Calculated properties

monoclinic-phase (001) HfO2 on top of a-SiO2, Si atom (bonded to 4 O at 1.60 to 1.64 Å; 7.7 Å from the defect's centre; 4.8 Å into the amorphous SiO2 from the other interface) at interstitial H (charge +1; 1.3 Å into the amorphous SiO2 from the interface) in a stack
functional: HSE06 ΔSCF
remark: atoms' shifts narrowly missed their lab check; one small model of the interface; the frozen core made Si's shifts 12% too large in test molecules
ΔBE (Si 2p, same atom, with defect minus without): 0.17 eV

HfO2/SiO2 (La-doped) on Si(001), Si atom (bonded to 1 H at 1.49 Å and 3 O at 1.62 to 1.64 Å; bonded to the added H; 1.5 Å into the amorphous HfO2 from the SiO2/HfO2 interface nearest the channel's upper face) at an O vacancy with added H (charge +1; at the SiO2/HfO2 interface nearest the channel's upper face) in a stack
functional: PBEsol ΔSCF on HSE06 geometries
remark: atoms' shifts narrowly missed their lab check; one small model of the interface; includes a wider rearrangement of the stack; atoms move off their sites; a final state kept from drawing electrons into an empty level; the frozen core made Si's shifts 12% too large in test molecules; includes this model's interface dipole
ΔEB(Si 2p) referenced to the mean EB inside the Si without the defect: 2.50 eV
ΔE_init(Si 2p) relative to the mean binding energy inside the defect-free Si: 0.74 eV
final-state relaxation part of the Si 2p chemical shift vs. the average line inside defect-free silicon: 1.76 eV

SiO2 on Si0.75Ge0.25(110) strained to Si, Si atom (bonded to 1 H at 1.51 Å, 1 O at 1.72 Å and 3 Si at 2.36 to 2.45 Å; bonded to the added H; 0.4 Å into the Si0.75Ge0.25 from the interface) at interstitial H (charge -1; 0.1 Å into the Si0.75Ge0.25 from the interface) in a stack
functional: PBEsol ΔSCF on HSE06 geometries
remark: atoms' shifts narrowly missed their lab check; one small model of the interface; the frozen core made Si's shifts 12% too large in test molecules
Si 2p core-level shift (CLS) from the mean binding energy inside the Si0.75Ge0.25 in the absence of the defect: -0.08 eV
silicon 2p chemical shift excluding final-state screening, referred to the average photoemission line inside the Si0.75Ge0.25 without the defect: -0.47 eV
core-hole relaxation part of the Si 2p chemical shift with respect to the mean line inside the defect-free Si0.75Ge0.25: 0.39 eV

SiO2 on 4H-SiC(1-100), Si atom (bonded to 4 C at 1.88 to 1.91 Å; 3.7 Å from the defect's centre; 1.9 Å into the 4H-SiC from the interface) at interstitial H (charge -1; 5.5 Å into the 4H-SiC from the interface) in a stack
functional: r²SCAN ΔSCF on HSE06 geometries
remark: atoms' shifts narrowly missed their lab check; one small model of the interface; the frozen core made Si's shifts 12% too large in test molecules
ΔBE (Si 2p, same atom, with defect minus without): -0.47 eV

SiO2 on Si(001) (model 3), Si atom (bonded to 1 S at 2.15 Å and 3 Si at 2.30 to 2.36 Å; bonded to the added S; 0.9 Å into the Si from the interface) at a Si dangling bond (backed by three Si, a centre of the Pb family) with added SH (charge 0; 0.3 Å into the amorphous SiO2 from the interface) in a stack
functional: HSE06 ΔSCF
remark: atoms' shifts narrowly missed their lab check; one small model of the interface; the frozen core made Si's shifts 12% too large in test molecules
ΔBE (Si 2p, same atom, with defect minus without): 0.33 eV